Computed values

When Ca3Pb (Pm-3m, cubic) is calculated with r2SCAN, the mean atomic volume is 32.0 A^3/atom.

We ran r2SCAN on LaGeF (Cmcm, orthorhombic) and found that its mean atomic volume is 19.9 A^3/atom.

When K2CuSnCl5 (Cmc2_1, orthorhombic) is calculated with r2SCAN+rVV10, the mean atomic volume is 25.5 A^3/atom.

We ran r2SCAN+rVV10 on K3Pb2ZrS6 (C2/m, monoclinic) and found that its mean atomic volume is 25.9 A^3/atom.